First-principles data

Crystal  Case  Theory  Remark  Result
α-quartz SiO2(10-10) with 7.6 vicinal silanols per nm²  etch step (*O)2SiF2 + HF(g) + H2O(g) → (*O)SiF3 + *OH + H2O(g) (HF breaking the Si-O back bond, with H2O as the proton's relay; once the site has reacted with 1 HF), 1.31 nm² cell  r2SCAN+rVV10  not checked against measurements  energy change on co-adsorbing the two unreacted molecules (negative means bound) -1.32 eV; ΔE (separated reactants → separated products) -0.37 eV; reaction energy ΔE at the most favourable site found (isolated reactants to isolated products) -0.63 eV; final-state energy relative to the separated reactants (products still adsorbed) -0.46 eV
amorphous Si3N4 with 4.3 NH2 and 4.3 NH per nm²  etch step (*N)2(*NH)Si(NH2) + HF(g) + NH3(g) → (*N)2SiF(NH2)···*NH2 + NH3(g) (HF adding across the Si-N back bond (to *NH), with NH3 as the proton's relay), at the Si that starts bonded to N at 1.71, N at 1.71, N at 1.81 and N at 1.85 Å, 1.16 nm² cell  rev-vdW-DF2//r2SCAN+rVV10  not checked against measurements; a proton is already shared or passed in the adsorbed state; one patch of a glass that a learned potential made; one site of one small amorphous model; the surface is metastable, as it has a lower form  energy change on co-adsorbing the two unreacted molecules (negative means bound) -1.54 eV